Calculated properties

1. orthorhombic ordered BaSe0.25Te0.75 (Cmmm, No. 65): HSE06 theoretical largest spacing between adjacent energy levels near the Fermi level 2.366 eV, theoretical energy of the lowest unoccupied state relative to the highest occupied state 2.366 eV